DFT results

compound, system, theory, remark, result
the gas-phase reaction HfCp2Cl2 + SiH(NH2)3 → HfHCpCl2 + Si(NH2)3(cyclo[CHCHCHCHCH]), second reactant: a molecular model of a hydride on nitride; surface modeled: silicon nitride, ωB97M-V//ωB97X-D3(BJ), not checked against measurements, "activation enthalpy at 298 K (from separated reactants, singlet path) 167.4 kJ/mol"
the reactant complex of the gas-phase reaction Ti(N(CH3)2)4 + Si(OH)(NH2)3 → Ti(OSi(NH2)3)(N(CH3)2)3 + HN(CH3)2, singlet; second reactant: a molecular model of a silanol on nitride; surface modeled: silicon nitride, ωB97M-V//ωB97X-D3(BJ), not checked against measurements, enthalpy at 298 K relative to the separated reactants -37.2 kJ/mol